DFT results

With RPBE//rev-vdW-DF2, we obtain for Ir(C2H4)2Cp adsorbed on Ir(100) (remark: the same calculation in rev-vdW-DF2 missed its lab check) a formation energy (against Ir(C2H4)2Cp(g)) of 0.09 eV and a formation energy relative to Ir(s), CH4(g) and H2(g) of 11.77 eV.
Calculations on SiH3SiH2 on the Ru(0001) surface at a hexafluoroacetylacetonate precoverage of 1.3 nm⁻² (1.59 nm² cell, hfac: hexafluoroacetylacetonate) with rev-vdW-DF2 (remark: this method missed its lab check on clean surfaces; a bond is so stretched that an adsorbate may be little more than its pieces; an adsorbed state may be short-lived) yield an E_f (vs. SiH4(g), H2(g)) of -4.70 eV.
Calculations on H_i close to the Si(001)–Al2O3 boundary (1.0 Å into the amorphous Al2O3 from interface 2, the lower (001) face of Si against Al2O3, bonded to 1 O at charge +1, bonded to 1 Si at charge -1, Fermi level at the VBM of Si, against H2 molecules) with hybrid DFT (HSE06) (remark: one site in one model; its rebonding leaves an atom further out short of a bond; not checked against measurements) yield a formation energy of the 0 charge state of 1.59 eV.
With RPBE//rev-vdW-DF2, we obtain for Ru(cyclo[CCHCHCHCH])Cp adsorbed on Al/Ru-terminated RuAl(110) (remark: the same calculation in rev-vdW-DF2 missed its lab check; an adsorbate's ring lies on the surface, and has nearly left its metal) a formation energy relative to Ru(s), CH4(g) and H2(g) of 12.70 eV.
With DFT (r2SCAN), we obtain for H_i near the a-HfO2/a-In2O3 interface (4.9 Å inside a-In2O3 from interface 1, coordinated by 1 O (q = +1) or 1 In (q = -1), E_F = E_V of a-In2O3, H2 molecule reference) (remark: one site in one model; not checked against measurements) a formation energy of the +1 charge state of -2.76 eV and a formation energy of the -1 charge state of 3.33 eV.
Calculations on interstitial Zn near the interface of amorphous Al2O3 on amorphous InGa3Zn2O8 (4.7 Å into the amorphous InGa3Zn2O8 from interface 2, bonded to 5 O at charge +2, Fermi level at the VBM of amorphous InGa3Zn2O8, against hcp Zn) with HISS (remark: one site in one model; includes a wider rearrangement of the stack; the defect moves or rebonds away from this site; not converged with the cell's size; a hybrid's energy for a metal is a doubtful reference; not checked against measurements) yield a formation energy of the +2 charge state of -6.96 eV.
Calculations on CCCHO adsorbed on Rh(100) with r2SCAN+rVV10//rev-vdW-DF2 (remark: the same calculation in rev-vdW-DF2 missed its lab check) yield a formation energy relative to CH4(g), H2O(g) and H2(g) of 3.74 eV.
Calculations on CHCHCHCHC* on Si-terminated Mo5Si3(110) with RPBE//rev-vdW-DF2 (remark: the same calculation in rev-vdW-DF2 missed its lab check) yield an E_f (vs. CH4(g), H2(g)) of 6.99 eV.